zinc-blende GaAs (F-43m), As on Ga's site next to B on Ga's site, charge +1, spin 1/2, about Cs symmetry, nucleus: As with 1 B at 2.13 Å, 2 Ga at 2.51 Å and 1 As at 2.65 Å, with the most spin
functional: HSE06
CQ(⁷⁵As): 102 MHz
ηQ: 0.24
∫(ρ↑ − ρ↓) dV over the atom's Voronoi cell: 0.268 electrons
spin-up minus spin-down s occupation in the atom's PAW sphere: 0.016 electrons
PAW-sphere p spin population of the atom: 0.141 electrons